## RbS2Sc (R-3m, #166)
r²SCAN results
incompressibility: 52 GPa

## Sc2O3 (R-3c)
r²SCAN results
theoretical density: 3.92 g/cm³
energy above the convex hull of competing phases: 37 meV atom⁻¹
E_coh per atom: 7.14 eV atom⁻¹
lab value: Sc2O3 (Ia-3): cohesive energy 7.07 eV per atom (heats of formation); Sc2O3 (cubic, Ia-3): density 3.864 g/cm³ (298 K)